1. amorphous SiO2 with 4.1 OH groups/nm², C atom (in C3H9OSi; bonded to 3 H and C) of the adsorbed product of the step O-H* + SiHMe(OEt)2 → O-SiHMe(OEt)* + EtOH, adsorbed at a surface density of 0.69 × 10¹⁴ per cm²: r2SCAN+rVV10 (remark: one small patch, and a learned potential made the glass; the surface is metastable, as it has a lower form; the product may have lower forms) internuclear distance of the carbon-hydrogen bond 1.09 angstrom, d(C–C) 1.51 angstrom, vertical position with respect to the top non-H surface atom prior to adsorption -0.3 angstrom
2. clean β-Si3N4(10-10) surface, C atom (in CH3Al; bonded to 3 H and Al) of reacted AlMe3 (split into CH3Al (on N) and 2 × CH3 (on Si)), adsorbed at a surface density of 0.76 × 10¹⁴ per cm²: r2SCAN+rVV10 (remark: other products may be lower) internuclear distance of the carbon-hydrogen bond 1.09 angstrom, internuclear distance of the carbon-aluminum bond 1.93 angstrom, vertical position with respect to the top non-H surface atom prior to adsorption 3.0 angstrom
3. pristine Mo(110), C atom (bonded to H, 2 C and Ni) of intact adsorbed NiCp2, adsorbed at a surface density of 0.89 × 10¹⁴ per cm²: r2SCAN+rVV10 (remark: partly dissociated, with a bond stretched by over 18%; at best metastable, as a reacted form is lower) internuclear distance of the carbon-hydrogen bond 1.09 angstrom, min. C-C bond distance 1.44 angstrom, longest C–C bond length 1.45 angstrom, internuclear distance of the carbon-nickel bond 1.97 angstrom, vertical position with respect to the top non-H surface atom prior to adsorption 3.2 angstrom
4. Si(100)-(2×1), with one F on each dimer atom, C atom (bonded to 3 H and N; C-N 1.47 Å; one of 2 alike) of intact adsorbed Zr(NMe2)4, coverage 0.85 per nm²: r2SCAN+rVV10 (remark: at best metastable, as a reacted form is lower) internuclear distance of the carbon-hydrogen bond 1.09 angstrom, vertical position with respect to the top non-H surface atom prior to adsorption 0.3 angstrom
5. hydroxylated monoclinic HfO2 (-111) facet with 2.3 terminal OH and 2.3 μ-OH groups per nm², C atom (in C6H14O2Ti; bonded to H, O and 2 C; C-O 1.45 Å, C-C 1.52 Å) of the adsorbed product of the step O-H* + O-Ti(OiPr)3* → (O)2Ti(OiPr)2* + iPrOH (earlier: Ti(OiPr)4 binds at O-H and loses OiPr as iPrOH), adsorbed at a surface density of 0.76 × 10¹⁴ per cm²: r2SCAN+rVV10 (remark: the product may have lower forms) internuclear distance of the carbon-hydrogen bond 1.10 angstrom, vertical position with respect to the top non-H surface atom prior to adsorption 1.3 angstrom
6. Ge(100)-(2×1) with two H atoms per dimer, one at each end, C atom (in C4H10AlO; bonded to 3 H and C; one of 2 alike) of the adsorbed product of the step Ge-H* + AlMe2(OiPr) → Ge-AlMe(OiPr)* + CH4, adsorbed at a surface density of 0.78 × 10¹⁴ per cm²: r2SCAN+rVV10 (remark: the product may have lower forms) internuclear distance of the carbon-hydrogen bond 1.09 angstrom, d(C–C) 1.52 angstrom, vertical position with respect to the top non-H surface atom prior to adsorption 4.2 angstrom
7. amorphous Al2O3 with 7.2 OH per nm², C atom (bonded to 2 H and 2 C; one of 4 alike) of intact adsorbed HexSH, coverage 0.45 per nm²: r2SCAN+rVV10 (remark: one small patch, and a learned potential made the glass; the surface is metastable, as it has a lower form) internuclear distance of the carbon-hydrogen bond 1.10 angstrom, d(C–C) 1.53 angstrom, vertical position with respect to the top non-H surface atom prior to adsorption 1.2 angstrom